Computed values

Crystal	Space group	Theory	Energy of mixing from Ga2SbBi and Al2SbBi in the P-4m2 structure [meV/atom]
AlGaSbBi	I212121	r2SCAN+SOC	4.911